Calculated properties

Crystal & Space group & System & Theory & Remark & Result \\
\hline
Rb$_2$TeF$_4$Br$_2$ & I4/mmm, no. 139 & - & HSE12 & - & calculated E$_g$ 3.4 eV \\
PtRhMo$_4$Nb$_2$ & Pmmm, no. 47 & - & r²SCAN & - & atomic volume 16 Å^3/atom \\
PbSnHf$_4$As$_6$ & I$\bar{4}$2m, no. 121 & -0.8% biaxial strain in the (100) plane & HSE & doubtful & N(E) within ~0.4 eV of E$_F$ 0.342 states/eV per atom \\
Zn3CdO4 & P-43m & - & PET-MAD-S 1.6 (machine-learned potential) & - & shear sound speed (polycrystalline) 2.274 km/s; Θ$_D$ (elastic) 327.5 K \\
PbS$_2$ & I4/mcm, no. 140 & - & SCAN+rVV10 & - & formation enthalpy -0.4 eV/atom \\
Zr4CoAg & P4/mmm, tetragonal & - & HSE & - & atomic volume 20 Å^3/atom \\
2H graphite (C) & - & +1% uniaxial strain along [1-100] & GFN1-xTB (tight binding) & - & lowest optical-branch frequency at the BZ center (negative for an imaginary mode) 21.74 cm-1 \\
CdSiP2 & Pna21 & - & PET-MAD-S 1.6 (machine-learned potential) & - & atomic volume 21 Å^3/atom \\
WVS2Se2 & P3m1 & - & r2SCAN+D3(BJ) & - & lattice parameter a 3.238 angstrom; unit-cell parameter c 12.54 angstrom; crystallographic density D$_x$ 6.664 g/cm³; mean nearest-neighbour distance 2.422 angstrom \\
CoFeLaP$_2$ & I$\bar{4}$m2, no. 119 & - & r²SCAN & - & elastic stiffness c33 162.2 GPa; elastic stiffness c44 75.38 GPa; isotropic Poisson ratio (VRH) 0.246; longitudinal sound speed in the polycrystalline material 6.085 km/s; shear sound speed (polycrystalline) 3.534 km/s; Θ$_D$ (elastic) 465.1 K \\
Ni$_4$Sr$_3$BaSi$_4$ & I4mm, no. 107 & +2.25% biaxial strain in the (100) plane & r²SCAN & - & atomic volume 25 Å^3/atom \\
Pd7In & I4/mmm & +3% uniaxial strain along [100] & HSE & - & lowest optical-branch frequency at the BZ center (negative for an imaginary mode) 89.49 cm-1 \\